Calculated properties

| Crystal | Space group | System | Functional | Remark | Result |
|---|---|---|---|---|---|
| Ni4AgCuSn2 | P4/mmm, No. 123 | shear strain of +0.75% between the [100] and [001] directions | PBE | - | near-Fermi-level density of states (DOS, window half-width ≈ 0.2 eV) 0.597 states/eV per atom; energy relative to the unstrained structure 0.191 meV/atom; shear stress τ 0.589 GPa |
| MnGaSe2I | P2/m, No. 10 | - | PBEsol | not the ground state | near-Fermi-level density of states (DOS, window half-width ≈ 0.2 eV) 0.315 states/eV per atom; spin polarization near E_F 11.03 %; largest single-site spin moment (m_max) 3.949 μB |
| CuO | P42/mmc, No. 131 | +1% (001) biaxial strain | LDA | - | near-Fermi-level density of states (DOS, window half-width ≈ 0.2 eV) 0.532 states/eV per atom; mean Fermi speed 3.105 10⁵ m/s; energy relative to the unstrained structure 1.393 meV/atom; mean biaxial stress (tension positive) 2.086 GPa |
| RuFe | Cm, No. 8 | -1% (001) biaxial strain | PBE+rVV10L | doubtful | near-Fermi-level density of states (DOS, window half-width ≈ 0.2 eV) 1.426 states/eV per atom |
| WPt | P4/mmm | - | LAK | - | near-Fermi-level density of states (DOS, window half-width ≈ 0.2 eV) 0.729 states/eV per atom; mean Fermi speed 4.801 10⁵ m/s |
| MoCoNiSi6 | P3m1, No. 156 | - | PBE | - | near-Fermi-level density of states (DOS, window half-width ≈ 0.2 eV) 0.321 states/eV per atom |
| Si2SeCTe5 | P3m1, No. 156 | - | PBE | doubtful: the average over energy may be far from the value at the Fermi level itself, and can even change the other way | near-Fermi-level density of states (DOS, window half-width ≈ 0.2 eV) 0.146 states/eV per atom |
| Mg4MnO5 | I4/mmm | +1% biaxial strain in the (001) plane | PBEsol | - | near-Fermi-level density of states (DOS, window half-width ≈ 0.2 eV) 0.048 states/eV per atom; spin polarization near E_F 26.02 %; largest single-site spin moment (m_max) 4.267 μB; energy relative to the unstrained structure 1.488 meV/atom; mean biaxial stress (tension positive) 2.687 GPa |
| Zr3MoN4 | Cmmm, No. 65 | - | LDA | - | near-Fermi-level density of states (DOS, window half-width ≈ 0.2 eV) 0.314 states/eV per atom |
| VMnAl2B2 | Amm2, No. 38 | +1% (001) biaxial strain | PBEsol | - | near-Fermi-level density of states (DOS, window half-width ≈ 0.2 eV) 0.423 states/eV per atom; spin polarization near E_F 27.24 %; largest single-site spin moment (m_max) 0.930 μB; energy relative to the unstrained structure 2.100 meV/atom; mean biaxial stress (tension positive) 3.032 GPa |
| AuScAsCl | P3m1, No. 156 | - | PBE+rVV10L | - | near-Fermi-level density of states (DOS, window half-width ≈ 0.2 eV) 0.821 states/eV per atom |
| hcp Os | - | - | PBE+rVV10L | - | near-Fermi-level density of states (DOS, window half-width ≈ 0.2 eV) 0.611 states/eV per atom; mean Fermi speed 7.757 10⁵ m/s; free-carrier plasma energy averaged over all directions 8.383 eV; intraband plasma frequency ω_p (E ∥ ab) 7.895 eV; Drude plasma frequency for light polarized along c 9.282 eV; ρ × λ (directional average) 5.592 10⁻¹⁶ Ω m² |
| SbBN2 | P-6m2, No. 187 | lattice fixed to that of AlBN2 | r2SCAN+rVV10 | - | near-Fermi-level density of states (DOS, window half-width ≈ 0.2 eV) 0.221 states/eV per atom |
| RbC8 | P6/mmm, No. 191 | ε_biax = +3% in the (0001) plane, all other strains zero | r2SCAN+D3(BJ) | - | near-Fermi-level density of states (DOS, window half-width ≈ 0.2 eV) 0.242 states/eV per atom |
| Cu4In3Sn | Pmm2, No. 25 | +1% axial strain in the [100] direction | PBE | - | near-Fermi-level density of states (DOS, window half-width ≈ 0.2 eV) 0.339 states/eV per atom; energy relative to the unstrained structure 0.290 meV/atom; uniaxial stress σ (positive in tension) 0.546 GPa |
| Ca3Ga | Fm-3m | at 6 GPa | r2SCAN+D4 | - | near-Fermi-level density of states (DOS, window half-width ≈ 0.2 eV) 0.718 states/eV per atom; mean Fermi speed 3.481 10⁵ m/s |